{"compound": "Fe1 Pt1 Sc2", "space_group": "Fm3̄m, #225", "method": "PBEsol+DMFT", "highest long-lived on-site d-electron moment in the paramagnetic (PM) phase [μ_B]": 0.455, "largest instantaneous d-shell moment m_inst [μ_B]": 1.744}
{"compound": "Cd1 Hg4 Se1 Te4", "space_group": "Imm2, #44", "method": "PBEsol", "bulk modulus B [GPa]": 43}
{"compound": "Se1 Te3 Ti1 Zr1", "space_group": "Pm, #6", "system": "substitutional aluminum impurity at the titanium site, 1 of 4 replaced", "method": "HSEsol", "remark": "doubtful: the average over energy may be far from the value at the Fermi level itself, and can even change the other way", "DOS within ~0.4 eV of EF [states/eV per atom]": 0.182}
{"compound": "Al1 Co1 Mn2", "space_group": "F4̄3m, #216", "system": "substitutional magnesium impurity at the aluminum site, 1 of 8 replaced", "method": "PBEsol", "remark": "doubtful", "total spin magnetic moment of the cell [μ_B]": 15.09, "highest spin moment of any atom [μ_B]": 2.478}
{"compound": "2H delafossite CuAlO₂", "system": "substitutional antimony impurity at the copper site, 1 of 8 replaced", "method": "TASK", "remark": "doubtful: the moment doesn't fit the electron count, so bands are partly filled on this k-mesh", "total spin magnetic moment of the cell [μ_B]": 0.875, "highest spin moment of any atom [μ_B]": 0.158}
{"compound": "Ge1 Nb1", "space_group": "P2₁3, #198", "system": "(001) face, 15.3 Å thick film", "method": "r2SCAN", "workfunction [eV]": 4.10}
{"compound": "BaSrCoWO6", "space_group": "F-43m", "system": "neutral W vacancy, 40-atom cell", "method": "r2SCAN", "remark": "not the ground state", "mean outward relaxation of the nearest neighbours around the defect [Å]": 0.352, "maximum atomic displacement in the host lattice [Å]": 0.354}
{"compound": "Mg2 S4 Se1 Zn3", "space_group": "Cm, #8", "system": "neutral zinc vacancy defect (next to 4 S), 30 atoms per supercell, pure elements as reference", "method": "optB88-vdW", "remark": "doubtful: it includes the strain energy of another functional's geometry", "defect formation enthalpy ΔHf [eV]": 4.30}
{"compound": "V8Ru", "space_group": "I4/mmm", "system": "(101) surface, 11.2 Å film", "method": "r2SCAN", "workfunction [eV]": 3.82}
{"compound": "Cd1 Hg1 S4 Zn2", "space_group": "Pm, #6", "system": "neutral sulfur vacancy defect (next to 1 Cd, 2 Hg and 1 Zn), 32 atoms per supercell, pure elements as reference", "method": "HSE06", "defect formation enthalpy ΔHf [eV]": 1.40}
{"compound": "Al6P4AsSb", "space_group": "Pm", "system": "neutral As vacancy, 48-atom cell, from the pure elements", "method": "MACE-MPA-0 (machine-learned potential)", "defect formation enthalpy ΔHf [eV]": 3.25}
{"compound": "Al3 As1 P1 Sb1", "space_group": "P1, #1", "system": "neutral phosphorus vacancy defect (site 1 of 2), 48 atoms per supercell, pure elements as reference", "method": "LDA", "remark": "doubtful: it includes the strain energy of another functional's geometry", "defect formation enthalpy ΔHf [eV]": 3.99}
{"compound": "Al1 C1 Y1", "space_group": "Cmcm, #63", "system": "(110) face, 6.5 Å thick film", "method": "r2SCAN+SOC", "remark": "doubtful: it includes the strain energy of another functional's geometry", "surface energy [J/m^2]": 1.93}
{"compound": "C2 Ca1 Rh1 Ru1", "space_group": "I4̄m2, #119", "system": "substitutional manganese impurity at the ruthenium site, 1 of 5 replaced", "method": "MACE-MPA-0 (machine-learned potential)", "substitutional energy [eV]": -0.29}
{"compound": "Mg2Th", "space_group": "Fd-3m", "system": "neutral Th-on-Mg antisite, 24-atom cell", "method": "MS-PBEl", "DOS within ~0.4 eV of EF [states/eV per atom]": 1.008}
{"compound": "Ag2 Ge1 Mn1 Te4", "space_group": "I4̄2m, #121", "system": "neutral antisite tellurium on the manganese sublattice, 32-atom host supercell", "method": "PBEsol+DMFT", "highest long-lived on-site d-electron moment in the paramagnetic (PM) phase [μ_B]": 4.166, "largest instantaneous d-shell moment m_inst [μ_B]": 4.231}
{"compound": "orthorhombic BiMnO₃", "system": "(100) face, 11.2 Å thick film", "method": "HSE06", "IP [eV]": 5.88}
{"compound": "Pb3 Se5 Sn2", "system": "film with its surfaces parallel to the (010) planes, around 9 Å thick, {100} surface in the parent cubic setting", "method": "HSE12+SOC", "electron affinity χ [eV]": 4.04}
{"compound": "Mo1 Rh9 Ti2", "space_group": "P4/mmm, #123", "method": "r2SCAN", "a [Å]": 3.822, "lattice parameter c [Å]": 11.48}
{"compound": "Au1 C2 Ti4 Zn1", "space_group": "P6̄m2, #187", "system": "(112̄0) face, 4.5 Å thick film", "method": "r2SCAN", "mean nearest-neighbour distance [Å]": 2.189, "slab thickness between the outermost nuclei [Å]": 3.583, "shortest interatomic distance [Å]": 1.988}
{"compound": "Li3 P1 S1 Se3", "space_group": "Cm, #8", "method": "EV93", "theoretical band-gap energy [eV]": 2.53}
{"compound": "Cr1 Mo2 N2 Ta1", "space_group": "P4mm, #99", "system": "substitutional oxygen impurity at the nitrogen site (next to 4 Cr, 1 Mo and 1 Ta), 1 of 8 replaced", "method": "PBEsol", "substitutional energy [eV]": -1.43}
{"compound": "Ag1 Al1 Te2", "system": "film with its surfaces parallel to the (010) planes, approx. thickness: 9 Å, orientation: {110} (parent cubic basis), substitution: Se for outermost Te", "method": "r2SCAN", "electron affinity χ [eV]": 4.13}
{"compound": "S1 Se1 Ta1", "space_group": "R3m, #160", "system": "atomically thin sheet, 2-layer", "method": "r2SCAN+rVV10", "remark": "doubtful", "workfunction [eV]": 5.90}